Calculated properties

Compound, Case, Theory, Remark, Initial-state O 1s binding energy relative to the average for oxygen in the defect-free film [eV], "ΔEB(O 1s, initial state) with respect to the same site in the defect-free cell [eV]"
amorphous InGaZnO4 of low density (5.53 g/cm³), "O atom (bonded to 1 In and 2 Ga; 2.51 Å from the defect) at an O vacancy holding one H (charge +1; as H on metal; the missing O was bonded to 1 In, 2 Ga and 1 Zn; nearest metals Ga at 1.7 Å, In at 2.5 Å, Ga at 2.6 Å, Zn at 2.7 Å and Ga at 3.4 Å)", DFT-r2SCAN, "not checked against measurements; a learned potential made the glass; without the cell's charged background, about 0.2 eV higher per unit of positive charge; with the core hole its sign may differ", 0.14, -0.11
"indium zinc oxide (amorphous, 1 In per 3 Zn)", "O atom (bonded to 1 In and 3 Zn; 2.57 Å from the defect) at interstitial H (charge +1; as a hydroxyl; nearest metals Zn at 2.5 Å, Zn at 2.5 Å, Zn at 2.6 Å, Zn at 2.6 Å and Zn at 2.6 Å)", DFT-r2SCAN, "not checked against measurements; a learned potential made the glass; includes a lasting rearrangement of the glass; without the cell's charged background, about 0.2 eV higher per unit of positive charge; with the core hole its sign may differ", 0.05, 0.25